{"formula": "kotulskite (palladium monotelluride)", "xc": "MS0", "remark": "doubtful", "density of states within about 0.4 eV of the Fermi level [states/eV per atom]": 0.427}
{"formula": "LuCu6O8", "sg": "Fm-3m, cubic", "case": "substitutional Ag on the Cu site (Ag_Cu), 8.33% Ag-doped", "xc": "r2SCAN-L", "density of states within about 0.4 eV of the Fermi level [states/eV per atom]": 0.447}
{"formula": "CaGa4O7", "sg": "C2/c, monoclinic", "case": "substitutional C on the O site (C_O) (site 2 of 4), 7.14% C-doped", "xc": "DFT (PBEsol)", "net spin moment of the cell [μB]": 2}
{"formula": "Fe6GaSi", "sg": "P4/mmm, tetragonal", "case": "substitutional Os on the Fe site (Os_Fe) (site 2 of 3), 16.7% Os-doped", "xc": "DFT-LDA", "density of states within about 0.4 eV of the Fermi level [states/eV per atom]": 1.230, "spin polarisation near the Fermi level [%]": 13.42, "net spin moment of the cell [μB]": 7.015, "largest spin moment on one atom [μB]": 2.382}